Calculated properties

(10-1) LuTa3O9 surface in P21/m, no. 11, top layer Lu, then 2 O by r2SCAN -> outer atoms move out from slab middle (Lu) -0.28 Å
(001) AlPSe4 surface in P-42c, no. 112, top layer 2 Se, then AlP, from the bulk band edges by HSE06 -> ionization potential 6.21 eV
K2AgSbS4 in Pnn2, no. 34, sulfur vacancy, Wyckoff 4c, x = 0.22, y = 0.58, z = 0.64, in the chemical potential limit that most favors the defect by r2SCAN+rVV10 with HSE06 band edges (remark: further charges may be stable) -> formation energy with Fermi level in mid gap 0.69 eV
ordered BeSnAs1.5P0.5 in C2, no. 5, small electron polaron by r2SCAN (remark: no self-trapped carrier was found) -> trapping energy 0.00 eV